DFT results

OH-terminated amorphous SiO2 (4.1 OH nm⁻²), gain peak (mostly the symmetric C-H stretch of CH3 bonded to O) in the infrared difference spectrum (after less before, reacting groups only, field normal to the surface, 20 cm-1 line width) of the step O-H* + Si(nPr)(OMe)3 → O-Si(OMe)3* + C3H8, slab model with a cell area of 1.5 nm²; r²SCAN+rVV10 (remark: such values missed their lab check in r2SCAN+rVV10; one small patch, and a learned potential made the glass; the product may have lower forms); harmonic vibrational wavenumber ν̃: 3015 1/cm